Computed values

Calculations on Mg3Rh4Sb (R-3m) with r²SCAN yield a states at the Fermi level of 0.22 per eV per atom.
With r²SCAN, we obtain for Cr3Ni12Zn (P4/mmm) a states at the Fermi level of 0.94 per eV per atom.
Calculations on RbCoPaS3 (Cmcm) with r²SCAN yield a states at the Fermi level of 0.21 per eV per atom.
Calculations on MgCu6Zn6 (Immm) with r²SCAN yield a states at the Fermi level of 0.27 per eV per atom.
Calculations on Ag5MgS4 (Immm) with r²SCAN yield a states at the Fermi level of 0.38 per eV per atom.
With r²SCAN, we obtain for Y3Rh3Si2 (Pnma) a states at the Fermi level of 0.50 per eV per atom.
With r2SCAN+rVV10, we obtain for WMoTe2S2 (P-6m2) a states at the Fermi level of 0.059 per eV per atom.
Calculations on MoAl (Fd-3m) with r²SCAN yield a states at the Fermi level of 0.23 per eV per atom.
Calculations on Hf2Mn3Ge (R-3m) with r²SCAN yield a states at the Fermi level of 0.72 per eV per atom.
With r²SCAN, we obtain for ordered Hf0.5Zr0.5Pt3 (P63/mmc) a states at the Fermi level of 0.10 per eV per atom.
Calculations on Sc3Ti (P63/mmc) with r²SCAN yield a states at the Fermi level of 1.19 per eV per atom.
With r²SCAN, we obtain for primitive tetragonal YRh4B4 a states at the Fermi level of 0.47 per eV per atom.
Calculations on Ca2PdIn3 (Pmm2) with r²SCAN yield a states at the Fermi level of 0.40 per eV per atom.
With r²SCAN, we obtain for Ba3PtAu (Cmmm) a states at the Fermi level of 0.79 per eV per atom.
With r²SCAN, we obtain for TiCr3Ga2C2 (P3m1) a states at the Fermi level of 0.33 per eV per atom.
With r2SCAN+rVV10, we obtain for 1T-palladium disulfide a states at the Fermi level of 0.27 per eV per atom.